Calculated properties

Formula	Symmetry	Case	Functional	Remark	Defect formation energy [eV]
Be3O4Zn	Amm2	neutral Be_Zn, pure-element reservoirs, 32-atom supercell	PBEsol+D3	doubtful: it includes the strain energy of another functional's geometry	-2.50
CoOS	P3m1	neutral B_i, pure-element reservoirs, 27-atom supercell	rev-vdW-DF2	-	-3.57
Al4CuPt	I422	neutral Cu_Al, pure-element reservoirs, 24-atom supercell	SevenNet-0 (machine-learned potential)	-	0.37
MoS2Se2Ta	P-6m2	neutral V_Ta, biaxially strained by -3% in the (0001) plane (ordered-cell indices), supercell of 24 atoms, chemical potentials of the pure elements	PBE	doubtful: it includes the strain energy of another functional's geometry	2.57
Br3Cl3TiZr	P31m	neutral Ti_i, pure-element reservoirs, 24-atom supercell	LDA	doubtful: it includes the strain energy of another functional's geometry	1.00
Ge5SnN8	Pm	neutral Sn-on-Ge antisite (site 2 of 5), 28-atom cell, from the pure elements	PBE	-	1.40
AsLaTe	Pnma	neutral La_i, pure-element reservoirs, 24-atom supercell	r2SCAN	doubtful: it includes the strain energy of another functional's geometry	2.76
Al2TaNbN4O2	P1	neutral Al vacancy (site 1 of 2), 30-atom cell, from the pure elements	PBEsol	doubtful: it includes the strain energy of another functional's geometry	10.68
AlCHfNb	P-3m1	neutral V_Al, pure-element reservoirs, 32-atom supercell	PBE	doubtful: it includes the strain energy of another functional's geometry	3.14
HfSe4Zr	R-3m	neutral V_Se (next to 1 Hf, 3 Se and 3 Zr), pure-element reservoirs, 24-atom supercell	PET-OMat-S (machine-learned potential)	-	0.50
Li2TaNbO6	R3	neutral O interstitial, 40-atom cell, from the pure elements	MACE-MPA-0 (machine-learned potential)	-	1.73
AgAl6	C2/m	neutral Ag-on-Al antisite (next to 3 Ag and 9 Al), 28-atom cell, Al-rich	PBE	doubtful: it includes the strain energy of another functional's geometry	-0.19
Cd3Na	Fm-3m	neutral V_Na, Cd-rich environment, 32 atoms per supercell	PBE	-	0.04
HfN2Ti	P-6m2	neutral N_i, pure-element reservoirs, 36-atom supercell	PBEsol	-	3.32
AsIn2P	R3m	neutral In_P, in-plane biaxial strain of +3%, (0001) orientation (pseudocubic {111}), 28-atom simulation cell, elemental phases as reference	SevenNet-l3i5 (machine-learned potential)	-	1.32
HfTaSi2	P4/mmm	neutral Si vacancy (next to 4 Hf and 2 Ta), 32-atom cell, from the pure elements	MACE-MPA-0 (machine-learned potential)	-	1.47